crystal	space group	functional	average volume per atom [A^3/atom]
monoclinic Ga3In5Te2Se6	Cm, #8	rVV10	30.4